compound & symmetry & method & result \\
\hline
DyO8RbSe2 & P-3 & r²SCAN & hole mass (in the ab plane) 9.0 m_e; hole mass (along c) 12 m_e \\
LiNaO4Tc & Cmcm & r²SCAN & hole mass (along a) 7.6 m_e \\
C36H44 & P-1 & r2SCAN+rVV10 & hole mass (at 19° from [110]) 0.49 m_e; hole mass (at 16° from [1−10]) 3.0 m_e \\
Cs3O8P2Pr & P-3m1 & r²SCAN & hole mass (in the ab plane) 11 m_e; hole mass (along c) 7.1 m_e \\
Na2HgSnSe4 & I-4 & r2SCAN+rVV10 & hole mass (in the ab plane) 1.3 m_e; hole mass (along c) 0.46 m_e \\
BiGdO8V2 & I-4m2 & r²SCAN & hole mass (in the ab plane) 2.1 m_e; hole mass (along c) 1.0 m_e \\
BaMnBr4 & I41/amd & r2SCAN+U+rVV10 & hole mass (in the ab plane) 2.9 m_e; hole mass (along c) 18 m_e \\
Br4FeKNa & P2_1 & r2SCAN+U+rVV10 & hole mass (along b) 9.9 m_e \\
NiP3O9 & Pbcm & r2SCAN+U & hole mass (along a) 3.1 m_e; hole mass (along c) 3.2 m_e; hole mass (along b) 41 m_e \\
K2NaNpO5 & Immm & r²SCAN & hole mass (along b) 2.1 m_e; hole mass (along a) 3.6 m_e; hole mass (along c) 13 m_e \\
Cd2GeI6 & R-3m & r2SCAN+rVV10 & hole mass (in the ab plane) 0.93 m_e \\
MoO4Y & C2/c & r2SCAN+U & hole mass (at 4° from the normal to the bc plane) 6.8 m_e; hole mass (along b) 19 m_e; hole mass (at 4° from c) 22 m_e \\
GdDyCCl2 & P3m1 & r2SCAN+rVV10 & hole mass (in the ab plane) 0.93 m_e; hole mass (along c) 42 m_e \\
HgO8Rb2Zr3 & R3m & r²SCAN & hole mass (in the ab plane) 1.7 m_e; hole mass (along c) 44 m_e \\
Br2CeLaO2 & P4mm & r2SCAN+rVV10 & hole mass (in the ab plane) 39 m_e \\
O12Ra4ReScW & R3m & r²SCAN & hole mass (in the ab plane) 3.7 m_e; hole mass (along c) 41 m_e \\
AuBr6Cs2Mn & I4/mmm & r2SCAN+U+rVV10 & hole mass (in the ab plane) 0.55 m_e; hole mass (along c) 1.8 m_e \\
marcasite-type ruthenium diantimonide & - & r²SCAN & hole mass (along b) 0.36 m_e; hole mass (along a) 0.39 m_e; hole mass (along c) 0.67 m_e \\
Cl2FGd & C2/c & r²SCAN & hole mass (at 2° from c) 0.91 m_e; hole mass (along b) 17 m_e; hole mass (at 2° from the normal to the bc plane) 17 m_e \\
BiC2KO6 & C2/c & r²SCAN & hole mass (at 15° from [101]) 4.2 m_e; hole mass (along b) 5.2 m_e; hole mass (at 3° from [10−1]) 28 m_e \\
RbGdHgSe3 & Cmcm & r2SCAN+rVV10 & hole mass (along a) 0.34 m_e; hole mass (along c) 1.8 m_e; hole mass (along b) 2.8 m_e \\
Be2GeP4Sn & I-4 & r²SCAN & hole mass (in the ab plane) 0.32 m_e; hole mass (along c) 0.40 m_e \\
AuFO & R-3 & r²SCAN & hole mass (in the ab plane) 7.9 m_e; hole mass (along c) 7.2 m_e \\
HPSe3Tl & C2/m & r2SCAN+rVV10 & hole mass (along a) 0.64 m_e; hole mass (along b) 0.67 m_e; hole mass (normal to the ab plane) 7.0 m_e \\
GeMnO6Rh & P4_2nm & r2SCAN+U & hole mass (in the ab plane) 2.5 m_e; hole mass (along c) 7.0 m_e \\
Rb2TaI2Br4 & Fmmm & r2SCAN+rVV10 & hole mass (along c) 7.6 m_e; hole mass (along b) 8.2 m_e \\
MnO8Sc2U & Cmmm & r2SCAN+U & hole mass (along c) 1.7 m_e; hole mass (along a) 3.1 m_e; hole mass (along b) 3.7 m_e \\
O12S3Sn2 & R-3 & r²SCAN & hole mass (in the ab plane) 14 m_e \\
AsCsHRb & Cm & r2SCAN+rVV10 & hole mass (along b) 0.53 m_e; hole mass (at 2° from the normal to the bc plane) 2.3 m_e; hole mass (at 2° from c) 9.7 m_e \\
Li2CaHfSe4 & P2/m & r²SCAN & hole mass (along b) 0.33 m_e; hole mass (at 12° from c) 1.0 m_e; hole mass (at 12° from the normal to the bc plane) 2.1 m_e \\
GaSbI & C2/m & r2SCAN+rVV10 & hole mass (at 11° from a) 0.12 m_e; hole mass (at 11° from the normal to the ab plane) 0.65 m_e; hole mass (along b) 0.77 m_e \\
F2O4RbSSb & Pna2_1 & r²SCAN & hole mass (along b) 1.3 m_e; hole mass (along c) 6.1 m_e; hole mass (along a) 7.7 m_e \\